Relaxed structures from a DFT study of S on Zn's site at the Zn core of the 30° Shockley partial in ZnS (F-43m)

They can include metastable forms and reference structures, such as a clean host or a free molecule. Learned potentials proposed many of the starting structures, and made any amorphous part.

The defect in the perfect supercell (S289Zn287, charge -1, net moment 1 μB), relaxed in r2SCAN:
576
Lattice="19.8046 -18.672 0 19.8046 18.672 0 0 0 15.2456" pbc="T T T"
S 19.807 -16.335 -0.001
Zn 22.006 -15.559 -0.002
S 15.402 -13.226 -0.001
S 11.002 -10.114 0
Zn 13.202 -9.338 -0.001
S 26.375 -7.001 0.003
Zn 8.806 -6.222 -0.001
S 8.805 -3.889 -0.001
S 35.223 -3.872 0.004
Zn 4.405 -3.109 0
S 4.404 -0.776 -0.001
S 30.794 -0.756 0.006
S 37.417 -0.769 0.001
Zn 0.003 0.002 0
Zn 6.604 0.002 -0.002
S 33.005 2.337 0
S 22.005 5.446 0.001
S 28.604 5.451 -0.001
Zn 17.602 6.225 0.004
Zn 24.204 6.225 -0.001
Zn 30.806 6.222 -0.001
S 17.608 8.556 0.008
S 24.207 8.559 0.001
Zn 13.201 9.178 0.05
Zn 19.805 9.34 0.005
Zn 26.406 9.338 0
S 19.828 11.673 0.005
S 26.413 11.672 0
Zn 15.567 12.485 0.037
Zn 22.02 12.451 0.001
S 22.014 14.785 0.001
Zn 17.609 15.568 0.006
S 13.47 11.476 0.454
Zn 18.7 -15.565 1.904
S 18.701 -13.229 1.904
S 25.306 -13.223 1.903
Zn 14.301 -12.452 1.905
Zn 20.902 -12.45 1.903
S 14.301 -10.116 1.905
S 20.899 -10.117 1.903
S 27.505 -10.109 1.897
Zn 9.902 -9.336 1.905
Zn 16.502 -9.339 1.904
Zn 23.103 -9.335 1.9
Zn 29.713 -9.325 1.894
S 9.905 -7.001 1.905
S 16.499 -7.005 1.903
S 23.087 -7.003 1.904
S 29.679 -6.997 1.88
Zn 12.104 -6.224 1.904
Zn 18.7 -6.227 1.901
Zn 25.292 -6.223 1.895
S 5.507 -3.887 1.906
S 12.103 -3.891 1.903
S 18.701 -3.893 1.901
S 25.295 -3.887 1.899
S 31.899 -3.897 1.876
Zn 7.706 -3.109 1.905
Zn 14.304 -3.113 1.902
Zn 20.903 -3.114 1.897
Zn 27.505 -3.117 1.88
Zn 34.104 -3.127 1.904
S 1.108 -0.772 1.907
S 7.704 -0.777 1.905
S 14.303 -0.78 1.903
S 20.902 -0.779 1.9
S 27.498 -0.775 1.9
S 34.102 -0.784 1.902
Zn 3.305 0.005 1.906
Zn 9.904 0.002 1.904
Zn 16.505 -0.003 1.901
Zn 23.104 -0.001 1.896
Zn 29.698 0.01 1.898
Zn 36.3 -0.009 1.903
S 3.304 2.337 1.905
S 9.902 2.333 1.904
S 16.504 2.328 1.903
S 23.103 2.335 1.902
S 29.699 2.347 1.906
S 36.305 2.33 1.905
Zn 5.504 3.118 1.903
Zn 12.102 3.113 1.903
Zn 18.704 3.111 1.904
Zn 25.304 3.112 1.899
Zn 31.904 3.109 1.903
S 12.102 5.443 1.901
S 18.706 5.443 1.908
S 25.304 5.448 1.904
S 31.905 5.447 1.905
Zn 7.703 6.235 1.9
Zn 14.319 6.176 1.93
Zn 20.904 6.225 1.906
Zn 27.504 6.226 1.903
S 20.91 8.558 1.91
S 27.506 8.562 1.905
Zn 16.529 9.335 1.927
Zn 23.107 9.338 1.908
S 23.119 11.672 1.909
Zn 18.782 12.454 1.942
Zn 25.315 12.452 1.906
S 18.724 14.788 1.912
Zn 20.916 15.566 1.909
Zn 31.844 -6.213 2.039
S 14.344 8.496 1.965
S 16.612 11.664 1.974
S 19.804 -16.339 3.811
Zn 22.004 -15.56 3.81
S 15.4 -13.23 3.81
S 22.004 -13.226 3.809
Zn 17.601 -12.453 3.81
Zn 24.206 -12.445 3.808
S 11.001 -10.114 3.811
S 17.599 -10.118 3.809
S 24.203 -10.113 3.807
Zn 13.201 -9.339 3.81
Zn 19.801 -9.339 3.808
Zn 26.408 -9.332 3.802
S 13.201 -7.004 3.809
S 19.793 -7.005 3.808
S 26.391 -6.999 3.803
Zn 8.808 -6.222 3.811
Zn 15.401 -6.226 3.808
Zn 21.994 -6.224 3.806
Zn 28.594 -6.223 3.789
S 8.806 -3.888 3.811
S 15.401 -3.893 3.808
S 21.996 -3.889 3.805
S 28.598 -3.886 3.795
S 35.21 -3.895 3.815
Zn 4.409 -3.106 3.813
Zn 11.005 -3.111 3.81
Zn 17.603 -3.116 3.805
Zn 24.2 -3.11 3.8
Zn 30.803 -3.113 3.781
S 4.406 -0.774 3.812
S 11.004 -0.779 3.81
S 17.603 -0.783 3.806
S 24.197 -0.774 3.805
S 30.8 -0.775 3.801
S 37.407 -0.781 3.811
Zn 6.605 0.006 3.811
Zn 13.204 -0.001 3.809
Zn 19.803 -0.002 3.805
Zn 26.4 0.001 3.8
Zn 33.003 -0.009 3.806
S 6.604 2.338 3.81
S 13.203 2.33 3.81
S 19.803 2.331 3.809
S 26.399 2.339 3.807
S 33.003 2.331 3.809
Zn 8.804 3.12 3.809
Zn 15.41 3.091 3.818
Zn 22.003 3.112 3.807
Zn 28.599 3.118 3.808
Zn 35.204 3.105 3.81
S 15.419 5.417 3.833
S 22.005 5.446 3.811
S 8.803 5.45 3.808
S 28.602 5.454 3.811
Zn 11.007 6.231 3.808
Zn 17.612 6.216 3.821
Zn 24.204 6.226 3.81
Zn 30.805 6.222 3.81
S 17.624 8.546 3.833
S 11.004 8.562 3.807
S 24.209 8.56 3.813
Zn 13.21 9.322 3.837
Zn 19.818 9.333 3.824
Zn 26.407 9.34 3.811
S 19.853 11.665 3.846
S 26.414 11.673 3.812
Zn 15.429 12.443 3.829
Zn 22.039 12.453 3.826
S 22.017 14.786 3.816
Zn 17.604 15.553 3.813
Zn 19.801 18.669 3.811
S 13.226 11.657 3.875
Zn 18.7 -15.565 5.716
S 18.702 -13.229 5.715
S 25.307 -13.223 5.714
Zn 14.3 -12.454 5.716
Zn 20.903 -12.45 5.715
S 14.3 -10.118 5.715
S 20.901 -10.116 5.713
S 27.505 -10.109 5.712
Zn 9.902 -9.335 5.716
Zn 16.5 -9.341 5.715
Zn 23.104 -9.335 5.712
Zn 29.71 -9.326 5.716
S 9.905 -7.001 5.717
S 16.496 -7.006 5.714
S 23.092 -7.002 5.709
S 29.694 -6.994 5.701
Zn 12.104 -6.225 5.715
Zn 18.696 -6.227 5.712
Zn 25.295 -6.221 5.705
Zn 31.897 -6.219 5.741
S 5.51 -3.886 5.719
S 12.104 -3.891 5.715
S 18.697 -3.893 5.712
S 25.295 -3.886 5.704
S 31.897 -3.884 5.697
Zn 7.707 -3.107 5.717
Zn 14.304 -3.114 5.714
Zn 20.898 -3.112 5.709
Zn 27.501 -3.111 5.699
Zn 34.102 -3.122 5.722
S 1.101 -0.778 5.717
S 7.706 -0.775 5.716
S 14.303 -0.782 5.715
S 20.898 -0.778 5.712
S 27.497 -0.772 5.705
S 34.103 -0.782 5.716
Zn 3.3 0.001 5.717
Zn 9.905 0.005 5.715
Zn 16.507 -0.011 5.716
Zn 23.1 0.002 5.709
Zn 29.7 0.001 5.703
Zn 36.302 -0.009 5.718
S 3.301 2.335 5.716
S 9.904 2.337 5.715
S 16.51 2.318 5.721
S 23.1 2.336 5.714
S 29.7 2.34 5.71
S 36.306 2.329 5.716
Zn 5.502 3.117 5.715
Zn 12.105 3.117 5.716
Zn 18.707 3.106 5.719
Zn 25.3 3.115 5.711
Zn 31.903 3.107 5.715
S 12.105 5.447 5.716
S 18.713 5.437 5.726
S 31.904 5.444 5.716
S 25.303 5.45 5.716
Zn 7.705 6.233 5.715
Zn 14.309 6.218 5.727
Zn 20.909 6.221 5.722
Zn 27.502 6.231 5.714
S 14.316 8.545 5.736
S 20.918 8.553 5.729
S 27.506 8.564 5.717
Zn 16.512 9.333 5.732
Zn 23.113 9.336 5.723
S 16.521 11.664 5.739
S 23.131 11.669 5.729
Zn 18.715 12.445 5.731
Zn 25.323 12.453 5.722
S 18.707 14.78 5.722
Zn 20.904 15.558 5.72
S 19.803 -16.341 7.622
Zn 22.003 -15.561 7.621
S 15.4 -13.23 7.621
S 22.004 -13.227 7.62
Zn 17.601 -12.453 7.621
Zn 24.206 -12.445 7.621
S 11.001 -10.113 7.622
S 17.599 -10.118 7.62
S 24.201 -10.113 7.618
Zn 13.202 -9.338 7.621
Zn 19.8 -9.34 7.619
Zn 26.407 -9.33 7.622
S 13.202 -7.004 7.621
S 19.791 -7.006 7.616
S 26.386 -6.998 7.607
Zn 8.809 -6.222 7.624
Zn 15.402 -6.227 7.621
Zn 21.991 -6.224 7.612
Zn 28.592 -6.221 7.612
S 8.806 -3.888 7.622
S 15.402 -3.893 7.62
S 21.994 -3.89 7.613
S 28.591 -3.883 7.602
S 35.203 -3.894 7.628
Zn 4.404 -3.109 7.623
Zn 11.006 -3.11 7.621
Zn 17.604 -3.117 7.621
Zn 24.197 -3.11 7.609
Zn 30.796 -3.105 7.605
S 4.404 -0.776 7.622
S 11.004 -0.778 7.62
S 17.604 -0.785 7.623
S 24.196 -0.774 7.613
S 30.796 -0.766 7.607
S 37.406 -0.782 7.624
Zn 6.603 0.005 7.621
Zn 13.205 0 7.62
Zn 19.805 -0.003 7.621
Zn 26.399 0.002 7.611
Zn 33.002 -0.008 7.625
S 6.603 2.336 7.62
S 13.204 2.331 7.621
S 19.805 2.33 7.625
S 26.399 2.34 7.615
S 33.003 2.332 7.621
Zn 8.804 3.12 7.621
Zn 15.407 3.103 7.623
Zn 22.005 3.11 7.623
Zn 28.599 3.121 7.611
Zn 35.204 3.104 7.623
S 15.412 5.429 7.625
S 22.008 5.444 7.628
S 8.803 5.45 7.62
S 28.602 5.456 7.618
Zn 11.005 6.236 7.624
Zn 17.607 6.222 7.628
Zn 24.206 6.224 7.625
Zn 30.805 6.223 7.621
S 11.002 8.564 7.621
S 17.615 8.551 7.635
S 24.211 8.558 7.629
Zn 13.207 9.342 7.639
Zn 19.808 9.335 7.631
Zn 26.408 9.338 7.625
S 13.203 11.669 7.609
S 19.828 11.667 7.629
S 26.417 11.672 7.627
Zn 15.402 12.439 7.645
Zn 22.018 12.45 7.627
S 22.011 14.784 7.625
Zn 17.595 15.552 7.629
Zn 19.799 18.667 7.623
Zn 18.7 -15.566 9.528
S 18.701 -13.23 9.526
S 25.305 -13.225 9.525
Zn 14.301 -12.451 9.527
Zn 20.902 -12.451 9.526
S 14.301 -10.115 9.527
S 20.897 -10.118 9.524
S 27.502 -10.109 9.525
Zn 9.903 -9.336 9.529
Zn 16.502 -9.339 9.526
Zn 23.1 -9.337 9.524
Zn 29.709 -9.315 9.535
S 9.906 -7.002 9.529
S 16.499 -7.005 9.526
S 23.079 -7.004 9.514
S 29.672 -6.991 9.509
Zn 12.105 -6.224 9.528
Zn 18.701 -6.228 9.525
Zn 25.282 -6.223 9.511
Zn 31.874 -6.216 9.509
S 5.506 -3.888 9.529
S 12.104 -3.891 9.527
S 18.701 -3.894 9.525
S 25.287 -3.887 9.51
S 31.885 -3.875 9.499
Zn 7.704 -3.11 9.527
Zn 14.304 -3.113 9.526
Zn 20.904 -3.115 9.524
Zn 27.495 -3.112 9.515
Zn 34.09 -3.128 9.543
S 1.103 -0.778 9.528
S 7.704 -0.777 9.526
S 14.304 -0.78 9.526
S 20.903 -0.78 9.526
S 27.494 -0.77 9.512
S 34.101 -0.782 9.529
Zn 3.301 0.001 9.527
Zn 9.904 0.002 9.526
Zn 16.505 -0.003 9.528
Zn 23.106 -0.003 9.525
Zn 29.692 0.023 9.507
Zn 36.298 -0.011 9.533
S 3.302 2.334 9.526
S 9.902 2.333 9.525
S 16.505 2.328 9.531
S 23.104 2.333 9.528
S 36.306 2.329 9.528
S 29.697 2.358 9.515
Zn 5.502 3.116 9.527
Zn 12.102 3.116 9.526
Zn 18.704 3.111 9.53
Zn 25.306 3.111 9.526
Zn 31.905 3.111 9.527
S 12.102 5.443 9.527
S 18.707 5.442 9.535
S 25.306 5.447 9.53
S 31.905 5.449 9.526
Zn 7.703 6.236 9.528
Zn 14.305 6.217 9.525
Zn 20.904 6.224 9.533
Zn 27.505 6.225 9.528
S 14.312 8.533 9.527
S 20.909 8.556 9.537
S 27.508 8.56 9.53
Zn 16.496 9.344 9.534
Zn 23.106 9.336 9.533
S 16.535 11.669 9.529
S 23.117 11.67 9.533
Zn 18.715 12.447 9.529
Zn 25.313 12.45 9.53
S 18.709 14.783 9.532
Zn 20.903 15.559 9.53
S 13.23 11.644 11.282
S 19.805 -16.34 11.433
Zn 22.003 -15.562 11.432
S 15.402 -13.226 11.432
S 22.001 -13.229 11.431
Zn 17.602 -12.451 11.432
Zn 24.203 -12.447 11.431
S 11.002 -10.113 11.434
S 17.6 -10.116 11.431
S 24.194 -10.118 11.428
Zn 13.203 -9.338 11.433
Zn 19.802 -9.339 11.431
Zn 26.401 -9.327 11.436
S 13.203 -7.003 11.433
S 19.796 -7.005 11.43
S 26.357 -7.002 11.405
Zn 8.806 -6.223 11.434
Zn 15.403 -6.226 11.432
Zn 22 -6.227 11.429
S 8.805 -3.889 11.433
S 15.403 -3.892 11.432
S 22 -3.892 11.428
S 28.578 -3.889 11.403
S 35.206 -3.894 11.44
Zn 4.402 -3.111 11.434
Zn 11.005 -3.111 11.432
Zn 17.605 -3.115 11.431
Zn 24.208 -3.118 11.427
Zn 30.771 -3.085 11.402
S 4.404 -0.777 11.433
S 11.004 -0.778 11.432
S 17.605 -0.782 11.432
S 24.204 -0.779 11.428
S 37.411 -0.78 11.435
S 30.786 -0.733 11.401
Zn 6.603 0.002 11.432
Zn 13.204 0.002 11.432
Zn 19.806 -0.002 11.431
Zn 26.41 -0.004 11.427
Zn 32.999 -0.007 11.441
S 6.602 2.333 11.431
S 13.203 2.333 11.432
S 19.805 2.332 11.435
S 26.404 2.335 11.43
S 33.005 2.339 11.431
Zn 8.802 3.116 11.431
Zn 15.403 3.113 11.435
Zn 22.006 3.111 11.433
Zn 28.605 3.114 11.431
Zn 35.204 3.109 11.433
S 8.8 5.442 11.43
S 15.404 5.441 11.438
S 22.006 5.445 11.438
S 28.604 5.451 11.433
Zn 10.998 6.243 11.431
Zn 17.601 6.229 11.438
Zn 24.205 6.224 11.435
Zn 30.806 6.223 11.433
S 10.991 8.558 11.434
S 17.601 8.557 11.444
S 24.208 8.558 11.438
Zn 19.798 9.337 11.44
Zn 26.407 9.337 11.435
Zn 13.181 9.376 11.412
S 19.822 11.669 11.436
S 26.413 11.671 11.435
Zn 15.359 12.434 11.43
Zn 22.014 12.449 11.437
S 22.01 14.783 11.435
Zn 17.587 15.55 11.439
Zn 19.801 18.668 11.433
Zn 28.587 -6.248 11.465
Zn 18.707 -15.557 13.338
S 18.704 -13.223 13.338
S 25.297 -13.235 13.336
Zn 14.302 -12.451 13.339
Zn 20.905 -12.447 13.337
S 14.301 -10.115 13.339
S 20.899 -10.115 13.337
S 27.486 -10.133 13.333
Zn 9.902 -9.336 13.34
Zn 16.502 -9.339 13.338
Zn 23.104 -9.336 13.335
Zn 29.669 -9.244 13.31
S 9.905 -7.002 13.339
S 16.5 -7.004 13.337
S 23.091 -7.003 13.334
S 29.662 -6.992 13.297
Zn 12.104 -6.224 13.338
Zn 18.702 -6.227 13.336
Zn 25.304 -6.232 13.33
S 5.506 -3.888 13.339
S 12.104 -3.891 13.338
S 18.702 -3.893 13.336
S 25.301 -3.892 13.33
S 31.868 -3.734 13.278
Zn 7.705 -3.11 13.339
Zn 14.304 -3.112 13.337
Zn 20.905 -3.115 13.334
Zn 27.517 -3.123 13.323
Zn 34.057 -3.12 13.333
S 1.103 -0.779 13.34
S 7.704 -0.777 13.338
S 14.303 -0.78 13.337
S 20.904 -0.78 13.336
S 27.504 -0.777 13.331
S 34.125 -0.756 13.339
Zn 3.3 -0.002 13.339
Zn 9.904 0.003 13.337
Zn 16.505 -0.002 13.337
Zn 23.108 -0.003 13.334
Zn 29.71 -0.002 13.332
Zn 36.31 0.008 13.338
S 3.299 2.331 13.338
S 9.903 2.334 13.337
S 16.505 2.329 13.338
S 23.104 2.333 13.338
S 29.702 2.342 13.336
S 36.314 2.345 13.339
Zn 5.499 3.109 13.337
Zn 12.103 3.119 13.337
Zn 18.704 3.113 13.339
Zn 25.306 3.11 13.336
Zn 31.905 3.109 13.338
S 12.101 5.447 13.336
S 18.704 5.445 13.343
S 25.305 5.447 13.34
S 31.906 5.448 13.339
Zn 7.693 6.224 13.334
Zn 14.299 6.238 13.336
Zn 20.902 6.226 13.342
Zn 27.505 6.225 13.339
S 14.292 8.569 13.338
S 20.907 8.559 13.344
S 27.507 8.561 13.341
Zn 23.105 9.337 13.342
S 16.528 11.666 13.336
S 23.118 11.671 13.341
Zn 18.716 12.444 13.34
Zn 25.313 12.451 13.34
S 18.709 14.781 13.344
Zn 20.903 15.558 13.341
Zn 16.496 9.342 13.353
S 32.783 -6.264 13.904
Zn 28.606 -6.247 15.141
S 22.003 -13.226 15.244
Zn 17.602 -12.451 15.244
Zn 24.205 -12.445 15.241
S 17.6 -10.116 15.244
S 24.197 -10.116 15.243
Zn 19.802 -9.338 15.243
Zn 26.404 -9.326 15.229
S 13.202 -7.003 15.244
S 19.797 -7.005 15.242
Zn 15.402 -6.226 15.243
Zn 22 -6.226 15.239
S 15.402 -3.892 15.242
S 22.001 -3.891 15.239
S 28.594 -3.894 15.235
Zn 11.005 -3.11 15.243
Zn 17.604 -3.115 15.241
Zn 24.208 -3.117 15.233
Zn 30.799 -3.112 15.181
S 11.004 -0.778 15.243
S 17.604 -0.782 15.242
S 24.203 -0.779 15.239
Zn 13.204 0.002 15.243
Zn 19.805 -0.001 15.24
Zn 26.409 -0.004 15.234
Zn 32.999 -0.008 15.233
S 6.601 2.333 15.244
S 13.203 2.333 15.243
S 19.804 2.332 15.244
S 26.404 2.335 15.242
Zn 8.802 3.114 15.243
Zn 15.404 3.111 15.242
Zn 22.004 3.112 15.242
Zn 28.605 3.113 15.241
Zn 35.204 3.108 15.244
S 8.796 5.441 15.242
S 15.403 5.441 15.243
Zn 10.993 6.232 15.238
S 10.979 8.557 15.225
